{"formula": "the gas-phase reaction Zr(OMe)3(OEt) → Zr(OMe)3 + OEt", "xc": "PBE0-D3(BJ)", "r(Zr-O), leaving ligand, reactant geometry [Å]": 1.925, "total Mayer-Wiberg bond order to the leaving ligand": 0.95, "relaxed force constant of the dissociating bond [N/m]": 373, "total Bader charge of the departing ligand in the reactant complex [e]": -0.66, "bond snapping energy (electronic, unrelaxed fragments) [kJ/mol]": 496}
{"formula": "a-SiO₂ slab with 4.1 surface OH per nm²", "case": "reaction [C2H3O2]* + Ru(C6H6)(chd) → [C2H3O2]Ru(C6H6)* + chd (Ru(C6H6)(chd) = (benzene)(1,3-cyclohexadiene)ruthenium) at a full inhibitor layer of acetic acid (bound by AcOH + OH* → C2H3O2* + H2O; 3.4 per nm²), less one molecule per cell,, 1.45 nm² cell, gas at 10 Pa", "xc": "transition-state theory on r²SCAN+rVV10", "remark": "not checked against measurements; from a constrained structure, not a true saddle; one patch of a glass that a learned potential made; other bonds change too; the constraint may raise the top; the slab has a lower form; the true top may be higher; with estimated vibrations", "log10(net TOF / s⁻¹) at 150 °C, without competing reactions": -30.2, "log10(net TOF / s⁻¹) at 250 °C, without competing reactions": -24.7, "log10(net TOF / s⁻¹) at 350 °C, without competing reactions": -21.0}